{"formula": "hexagonal La2O3", "sg": "P-3m1", "case": "Hf on La's site next to a vacancy of La, charge -3, spin 1/2, about C1 symmetry, nucleus: La with 7 O at 2.39 to 2.74 Å, 3.88 Å from the atom with the most spin", "xc": "hybrid DFT (HSE06)", "remark": "not fully relaxed; probably depends on the cell's size; the isotropic part lacks core polarization", "principal ¹³⁹La hyperfine coupling of smallest magnitude [MHz]": -2.08, "principal ¹³⁹La hyperfine coupling of second-largest magnitude [MHz]": -2.84, "¹³⁹La A-tensor principal component (largest in magnitude) [MHz]": 20.1}